Calculated properties

Task: estimate the rev-vdW-DF2 result for the CO adsorbate on the Al/Sc-terminated Al3Sc(111) facet (remark: some starts fell apart, so it may be short-lived).
Answer: adsorption zero-point energy difference, adsorbed minus free state 0.05 eV, adsorbate net charge from Bader charge analysis -0.36 e, ΔΦ (after minus before adsorption) at one adsorbate per 1.16 nm² 0.22 eV and largest harmonic frequency of the adsorbed species 1965 cm⁻¹

Q: What does transition-state theory on optB88-vdW//r²SCAN+rVV10 (no better than guessing on published processes) give for the initial uptake of Hf(NO3)4 after the inhibitor acetic acid (100 Pa; a layer with a one-molecule gap in each cell wherever it stays) on bare W(110) versus amorphous Si3N4 with 4.3 NH2 and 4.3 NH per nm² (precursor at 10 Pa) (remark: r2SCAN+rVV10 missed its lab check on sticking probabilities; first steps on ideal surfaces, not a film's selectivity; one patch of a glass that a learned potential made; the slab has a lower form; this approach missed its lab check on selectivity; uptake on W(110) is rough)?
A: The decadic logarithm of the uptake rate ratio r(W(110))/r(Si3N4) at 250 °C is 5.6 and the decadic logarithm of the uptake rate ratio r(W(110))/r(Si3N4) at 350 °C is 5.8.

Q: What does HSE06 hybrid DFT give for the complex formed by the H interstitial and a vacancy on the O sublattice in hafnium zirconium oxide (HfZrO4) [Pc] (an ordered alloy, in its lowest form at each charge) (remark: not checked against measurements)?
A: The lowest principal elastic dipole moment at charge -3 and EF = Ev (positive sign: defect expands the lattice) is -5.8 eV, the middle of the three eigenvalues of the elastic dipole P, charge state q = -3, Fermi level pinned at the VBM, P > 0 for expansion is 8.9 eV and the maximum eigenvalue of the elastic dipole tensor Pij for q = -3 and EF = E_VBM (positive = expansive) is 14.5 eV.

Task: estimate the r²SCAN+rVV10 result for wurtzite GaN with 18.8% Zn on the cation sublattice compensated by V_N on 6.25% of N sites (stress-free, one quasi-random Ga39Zn9N45 cell) (remark: not checked against measurements).
Answer: static dielectric tensor component ε11 = ε22 at constant strain (3 ∥ c) 9.75 and static relative permittivity εr along c at constant strain 10.95

Task: estimate the ωB97M-V without VV10//ωB97X-D3(BJ) result for gaseous ZrCl2(NEt2) (name: dichloro(diethylamido)zirconium).
Answer: permanent dipole moment 4.12 D

Task: estimate the TASK on r²SCAN+rVV10 geometries result for (0001)-oriented wurtzite Al0.67Sc0.33N between shorted (111)-oriented platinum electrodes (8 cation planes thick, ordered alloy with zigzag chains of the rarer cation, fcc Pt strained to fit the film, abrupt single-domain model) (remark: not checked against measurements).
Answer: Ez in the film (+z along the out-of-plane polarization) 2.1 MV/cm

Q: What does GGA-PBEsol give for the band of the twist of NH2 bonded to two Si (mixed with the Mo-N stretch of N bonded to Mo and Si; one mode per cell) at the reacting site before the step N-MoF5* + NH3 → N-MoF4(NH2)* + HF (earlier: MoF6 binds at N-H and loses F as HF; one surface proton had also moved) on β-Si3N4(0001) with 6.0 NH2 and 6.0 NH per nm² (1.5 nm² cell) (remark: not checked against measurements)?
A: The IR band intensity per simulation cell (electric field along the surface normal) is 15 km/mol.

Task: estimate the scalar-relativistic CCSD(T) result for a neutral F atom interacting with a second neutral F atom in vacuum (lowest electronic state found, classical scattering by the repulsive part of the potential, by centre-of-mass energy) (remark: not checked against measurements; less sure, as one determinant describes the pair poorly).
Answer: transport cross-section σtr at E = 300 eV 0.805 Å², transport cross-section σtr at E = 1000 eV 0.354 Å² and transport cross-section σtr at E = 3000 eV 0.128 Å²

Task: estimate the r2SCAN meta-GGA result for Al-terminated CsCl-type NiAl(100) with 3.8 O atoms per nm², deposited at random and annealed (mean of 2 samples, 131 Å² surface cell).
Answer: avg. Al-O bond length, deposit–substrate 1.85 Å

Q: What does binary-encounter-Bethe (BEB) theory on Hartree-Fock orbitals with an ωB97M-V threshold give for gaseous CH2SH (name: sulfanylmethyl radical) (remark: not checked against measurements)?
A: The peak position of the electron-impact ionization cross section is 66 eV.

Task: estimate the PBEsol ΔSCF on r²SCAN+rVV10 geometries result for a surface Al atom (bonded to 9 Al, and to C of the adsorbate; 0.1 Å above the adsorbate-free surface's top heavy atom) beside the adsorbed product of the step Mo(CO)6 → Mo(CO)5* + CO* on pristine Al(111) (coverage 0.91 per nm²) (remark: its lab check passed, but had no case like this; the product may have lower forms).
Answer: BE(Al 2p3/2) relative to the Fermi edge with single-line experimental calibration 72.91 eV and Al 2p3/2 core-level shift with respect to the substrate line 0.27 eV

Q: What does r²SCAN+rVV10 give for bis(ethylcyclopentadienyl)ruthenium adsorbed on a full inhibitor layer of aniline (bound by aniline + OH* → C6H6N* + H2O; 3.9 per nm²) on amorphous Ta2O5 with 4.7×10¹⁴ OH/cm² (1.27 nm² cell) (remark: one patch of a glass that a learned potential made; the slab has a lower form)?
A: The closest approach of the molecule's H to any inhibitor C atom is 2.66 Å, the height of the precursor Ru atom above the topmost heavy atom of the undisturbed layer is 1.5 Å and the net Bader charge of the adsorbed molecule is -0.01 e.

Q: What does HSE06 hybrid DFT give for interstitial O in amorphous InGaZnO4 (at a site where it rests at charge 0 as a peroxide ion, with O bonded to In at 2.12 Å, In at 2.16 Å, and O bonded to In at 2.11 Å) (remark: a learned potential made the glass; not checked against measurements, and a related check on crystals missed; the RPA puts such levels lower in energy; one site in one model)?
A: The (0/2-) thermodynamic transition level below the conduction band edge is 1.07 eV.

Q: What does LAK give for interstitial H in a stack of monoclinic HfO2(010) between Mo(110) electrodes with 5.6 more O per nm² (3.3 Å inside the electrode from interface 1, 9.4×10¹³ per cm²) (remark: one site in one model; only its sign was checked against measurements)?
A: The shift in electron barrier height (positive if the EWF increases) is -0.01 eV.

Q: What does ωB97M-V//ωB97X-D3(BJ) give for the gas-phase dissociative electron attachment e⁻ + MgEt2 → MgEt + C2H5⁻ (remark: not checked against measurements)?
A: The Eth (thermochemical, 0 K) is 2.64 eV.

Task: estimate the ωB97M-V//ωB97X-D3(BJ) result for the gas-phase dissociation SiMe2(OMe)⁺ → SiMe(OMe) + CH3⁺ (remark: not checked against measurements).
Answer: reaction energy for dissociation at 0 K 5.97 eV

Task: estimate the r²SCAN+rVV10 on r²SCAN geometries result for an extra Zn atom in silicon-rich hydrogenated amorphous silicon nitride (SiN:H) with 13% H (charge 0, mean over cells' lowest sites) (remark: not checked against measurements; the glass is a bond-switching model).
Answer: E_sol vs. bulk Zn 0.81 eV and solution energy relative to an isolated Zn atom -0.88 eV

Task: estimate the LDA on r²SCAN+rVV10 geometries result for the 180° polarization domain wall with (100) as its wall plane in ferroelectric tetragonal BaTiO3 (at -2.5% biaxial strain across the polar axis) (remark: not checked against measurements).
Answer: domain wall energy 29.5 mJ/m²

Q: What does rev-vdW-DF2 give for CH3CH2CH2CH2* dissociation to CH3CH2CH2CH* + H* at the (111) surface of nickel?
A: The r(C···H) of the scissile bond in the transition structure is 1.60 Å, the magnitude of the TS imaginary frequency with the slab atoms held fixed is 874 cm⁻¹, the net adsorbate charge at the transition state from Bader analysis is -0.33 e and the ZPVE correction to the forward barrier height is -0.10 eV.

Task: estimate the transition-state theory on rev-vdW-DF2//r²SCAN+rVV10 result for the reaction HfCp(NMe2)3 → Hf(C5H5)(NMe2)2* + NMe2* (HfCp(NMe2)3 = (cyclopentadienyl)tris(dimethylamido)hafnium) at a full inhibitor layer of methanesulfonic acid (bound by MeSO3H → CH3SO3* + ½ H2; 6.1 per nm²) on bare W(110) (1.48 nm² cell, gas at 10 Pa) (remark: not checked against measurements; a surface atom is drawn up, over an unknown barrier; from a constrained structure, not a true saddle; its electronic state is in doubt; with estimated vibrations).
Answer: log k (base 10, k in s⁻¹) for the surface reaction from the adsorbed state at 250 °C -69.9

Task: estimate the r²SCAN+rVV10 result for the reaction Si-N + NH3 → Si-NH2 + H-N of one molecule with one Si-N bond in amorphous-phase Si4O5N2 (at one 1.71 Å bond picked as typical, with the attacked Si bonded to 1 O and 3 N, and the leaving N to 3 Si at angles of 113° and 119° to the bond, before the molecule comes) (remark: a learned potential made the glass).
Answer: net charge on the attacked Si by Bader partitioning 3.13 e and Bader charge on the leaving N atom -2.32 e

Q: What does r²SCAN+rVV10//rev-vdW-DF2 give for the reaction Ti(CH3CH(CH3)O)3(CH3C(CH3)O)* → Ti(CH3CH(CH3)O)3* + CH3C(CH3)O* on Al-terminated γ-TiAl(110) (remark: this method puts whole depositions too far uphill; the slab's lower magnetic state isn't used)?
A: The ΔEr (each adsorbed species calculated separately) is 0.16 eV.

Q: What does r²SCAN on r²SCAN+rVV10 geometries give for an O atom (in O4Ru; bonded to Ru, and to 2 Si of the surface; O-Ru 2.17 Å, O-surface Si 1.67 to 1.68 Å; one of 2 alike) of reacted RuO4 (split into Ru (on Si) and 4 × O (on Si)) on dimerized Si(100) (2×1) with a monolayer of Cl, one on each dimer atom (coverage 0.85 per nm²) (remark: other products may be lower)?
A: The net Bader charge of the oxygen atom in the ground state is -1.58 e, the net Bader charge of the core-ionized oxygen atom, core-hole charge included is -0.97 e and the increase in the adsorbate's Bader electron population with the core hole (an overestimate of the charge transfer) is 0.44.

Q: What does rev-vdW-DF2 give for CH3C(CH2)(CH3)N adsorbed on Si-terminated tetragonal MoSi2(112) (remark: the surface itself rearranges)?
A: The d(C_ads–Si_surf), shortest is 1.95 Å, the d(N_ads–Si_surf), shortest is 1.83 Å, the d(N_ads–Mo_surf), shortest is 2.23 Å, the maximum C–C bond distance in the adsorbate is 1.55 Å and the internal C-N bond length of the adsorbate is 1.54 Å.